Computed values

With r2SCAN molecular dynamics, we obtain for the recoil ejection of F from the surface of rearranged form of amorphous InGaZnO4 with OH, then modified (added HF: 0.9 per nm²) (kick along the outward normal to the F atom, which has 1 F-Ga bond to the surface and lies 0.22 Å below the highest atom, 1.16 nm² cell at 0 K, one trajectory after a recoil of 5.699 eV) (remark: the fragment may still share charge with the slab where its flight was stopped; a learned potential made the glass) a normal kinetic energy of the F atom at 7.27 fs of 4.84 eV, a normal kinetic energy of the F atom at 15.44 fs of 3.62 eV, a normal kinetic energy of the F atom at 24.42 fs of 2.68 eV, a normal kinetic energy of the F atom at 33.42 fs of 2.11 eV, a normal kinetic energy of the F atom at 45.42 fs of 1.73 eV and a normal kinetic energy of the F atom at 57.42 fs of 1.52 eV.